{"formula": "AlN", "case": "Zn incorporated on the Al sublattice (ZnAl), charge +1, spin 1, about Cs symmetry, nucleus: N with 3 Al at 1.86 to 1.91 Å and 1 Zn at 1.92 Å, 3.27 Å from the atom with the most spin, mean of 2 alike", "xc": "r²SCAN on HSE06 geometries", "¹⁴N quadrupole coupling constant e²qQ/h [MHz]": 1.57, "net spin within the atom's Voronoi cell [electrons]": 0.172}
{"formula": "hexagonal La2O3", "sg": "#164", "case": "N–N complex (NO–NO), charge +1, spin 1/2, on the O site with 6 La at a mean 2.73 Å and the O site with 4 La at a mean 2.39 Å, about Cs symmetry, nucleus: N with 1 N at 1.36 Å and 3 La at 2.34 to 2.50 Å, part of the defect, 1.36 Å from the atom with the most spin", "xc": "r²SCAN on HSE06 geometries", "remark": "this charge is never the stable one", "¹⁴N quadrupole coupling constant e²qQ/h [MHz]": -4.01, "net spin within the atom's Voronoi cell [electrons]": 0.382}
{"formula": "h-BN", "sg": "#194", "case": "C–N complex (CB–NB), at the measured lattice, charge 0, spin 1/2, about C1 symmetry, nucleus: N with 1 N at 1.40 Å and 2 B at 1.43 to 1.47 Å, 1.4 Å from the atom with the most spin", "xc": "r²SCAN on HSE06 geometries", "¹⁴N quadrupole coupling constant e²qQ/h [MHz]": 3.79, "net spin within the atom's Voronoi cell [electrons]": 0.042}
{"formula": "MgO", "sg": "Fm-3m", "case": "B on Mg's site next to N on O's site, charge +1, spin 1/2, about Cs symmetry, nucleus: N with 1 B at 1.44 Å and 5 Mg at 2.23 to 2.50 Å, part of the defect and with the most spin", "xc": "r²SCAN on HSE06 geometries", "remark": "this charge is never the stable one", "¹⁴N quadrupole coupling constant e²qQ/h [MHz]": 4.90, "net spin within the atom's Voronoi cell [electrons]": 0.707}
{"formula": "wurtzite GaN", "sg": "P63mc", "case": "Li on Ga's site next to Zn on Ga's site, charge -1, spin 1, about Cs symmetry, nucleus: N with 2 Ga at 1.92 Å, 1 Zn at 2.00 Å and 1 Li at 2.19 Å, 3.56 Å from the atom with the most spin", "xc": "r²SCAN on HSE06 geometries", "¹⁴N quadrupole coupling constant e²qQ/h [MHz]": 3.88, "net spin within the atom's Voronoi cell [electrons]": 0.708}
{"formula": "β-Si3N4", "sg": "P63/m", "case": "vanadium (V, which isn't a vacancy) on Si's site, charge -2, spin 3/2, about Cs symmetry, nucleus: N with 2 Si at 1.63 to 1.65 Å and 1 V at 1.98 Å, 1.98 Å from the atom with the most spin, mean of 2 alike", "xc": "r²SCAN on HSE06 geometries", "¹⁴N quadrupole coupling constant e²qQ/h [MHz]": 1.27, "net spin within the atom's Voronoi cell [electrons]": 0.058}
{"formula": "Si", "case": "N–S complex (NSi–SSi), charge 0, spin 1/2, about C3v symmetry, nucleus: N with 3 Si at 1.83 Å, part of the defect, 4.48 Å from the atom with the most spin", "xc": "r²SCAN on HSE06 geometries", "remark": "the cell is far too small for this state; sensitive to the k-mesh", "¹⁴N quadrupole coupling constant e²qQ/h [MHz]": -3.32, "net spin within the atom's Voronoi cell [electrons]": 0.016}
{"formula": "quartz-type GeO2", "case": "N–N complex (NO–NO), charge +1, spin 1/2, about C1 symmetry, nucleus: N with 1 N at 1.35 Å and 2 Ge at 1.95 to 1.96 Å, part of the defect and with the most spin", "xc": "r²SCAN on HSE06 geometries", "¹⁴N quadrupole coupling constant e²qQ/h [MHz]": 3.41, "net spin within the atom's Voronoi cell [electrons]": 0.484}
{"formula": "sinoite (Si2N2O)", "case": "Al–Al complex (AlSi–AlSi), charge 0, spin 1, about C1 symmetry, nucleus: N with 2 Si at 1.76 to 1.77 Å and 1 Al at 1.89 Å, 2.91 Å from the atom with the most spin", "xc": "r²SCAN on HSE06 geometries", "¹⁴N quadrupole coupling constant e²qQ/h [MHz]": 3.42, "net spin within the atom's Voronoi cell [electrons]": 0.613}
{"formula": "cubic Y2O3", "sg": "#206", "case": "Ca–N complex (CaY–NO), charge +1, spin 1/2, on the Y site with 6 O at a mean 2.28 Å, about C1 symmetry, nucleus: N with 1 O at 1.39 Å, 1 Ca at 2.36 Å and 2 Y at 2.45 to 2.61 Å, part of the defect and with the most spin", "xc": "r²SCAN on HSE06 geometries", "¹⁴N quadrupole coupling constant e²qQ/h [MHz]": -7.51, "net spin within the atom's Voronoi cell [electrons]": 0.703}
{"formula": "polar orthorhombic HfO2", "sg": "#29", "case": "C–N complex (CO–NO), charge 0, spin 1/2, on the O site with 4 Hf at a mean 2.18 Å and the O site with 4 Hf at a mean 2.18 Å, about C1 symmetry, nucleus: N with 1 C at 1.45 Å and 4 Hf at 2.13 to 2.53 Å, part of the defect, 1.45 Å from the atom with the most spin", "xc": "DFT-HSE06", "remark": "the electron may be partly the host's own; the sign means little, as η is near 1", "¹⁴N quadrupole coupling constant e²qQ/h [MHz]": -2.72, "η": 0.97}
{"formula": "4H-SiC", "case": "Cl–N complex (ClC–NC), 4H polytype, charge -1, spin 1/2, on the hexagonal site of C and the hexagonal site of C, about C1 symmetry, nucleus: N with 3 Si at 1.75 to 1.78 Å, part of the defect, 3.54 Å from the atom with the most spin", "xc": "r²SCAN on HSE06 geometries", "¹⁴N quadrupole coupling constant e²qQ/h [MHz]": -2.07, "net spin within the atom's Voronoi cell [electrons]": 0.003}
{"formula": "tetragonal rutile SnO2", "case": "N–N complex (NO–NO), charge +1, spin 1/2, about C1 symmetry, nucleus: N with 1 N at 1.42 Å and 3 Sn at 2.14 to 2.23 Å, part of the defect, 1.42 Å from the atom with the most spin", "xc": "PBEsol on HSE06 geometries", "remark": "this charge is never the stable one; the sign means little, as η is near 1", "¹⁴N quadrupole coupling constant e²qQ/h [MHz]": 3.52}
{"formula": "HfZrO4", "sg": "Pc", "case": "C on O's site next to N on O's site, polar orthorhombic phase, Hf and Zr in alternate (001) planes, charge 0, spin 1/2, on the O site with 2 Hf and 2 Zr at a mean 2.19 Å and the O site with 2 Hf and 2 Zr at a mean 2.19 Å, about C1 symmetry, nucleus: N with 1 C at 1.43 Å, 2 Zr at 2.15 to 2.17 Å and 2 Hf at 2.41 to 2.56 Å, part of the defect, 1.43 Å from the atom with the most spin", "xc": "PBEsol on HSE06 geometries", "remark": "the sign means little, as η is near 1", "¹⁴N quadrupole coupling constant e²qQ/h [MHz]": -2.51}